Simulation summary

At the PBEsol level, Zr2WRu3Si3 (Amm2) (-1.5% biaxial strain in the (001) plane) shows a volume of 14.7 Å³ per atom.